Formula & Symmetry & Method & Remark & Result & experiment \\
\hline
antimony(III) sulfide & No. 2 & hybrid DFT (HSE06) & - & high-frequency relative permittivity 6.56; optical index n 2.56; Δn 0.187; R (below E$_g$) 0.192; electronic polarizability 21.7 Å³ per formula unit & Sb2S3 (Pnma): electronic permittivity = 9.5 (along c, 320 K, infrared reflectance); Sb2S3 (amorphous): refractive index = 3.148 (at 633 nm, ellipsometry); Sb2S3 (stibnite, Pnma): size of the birefringence = 0.61 (single crystal, at 610 nm, difference of two measured principal indices) \\
BaCa2ZnSe4 & Cmcm & r²SCAN and r²SCAN+rVV10 & has imaginary modes & high-frequency relative permittivity 5.40; optical index n 2.32; Δn 0.045; R (below E$_g$) 0.159; electronic polarizability 30.6 Å³ per formula unit; wavenumber of the highest-lying longitudinal polar phonon 264 1/cm & - \\